First-principles data

compound  space group  system  method  result
ZrNi5B2  Immm  (100) surface, 6.7 Å film  PET-OMat-S (machine-learned potential)  γ$_{surf}$ 2.32 J/m²
monoclinic Ga$_{5}$N$_{2}$P$_{2}$Sb  Cm, No. 8  -  rVV10  density of states N(E) averaged over approximately E$_{F}$ ± 0.4 eV 0.167 states/eV per atom
orthorhombic Ca$_{3}$Al$_{2}$Si$_{2}$  Immm, No. 71  (0 1 0) surface plane, slab thickness = 8.9 Å  CHGNet 0.3.0 (machine-learned potential)  γ$_{surf}$ 0.56 J/m²
orthorhombic Ta$_{5}$W  Cmmm, No. 65  -  r2SCAN+SOC  density of states N(E) averaged over approximately E$_{F}$ ± 0.4 eV 1.088 states/eV per atom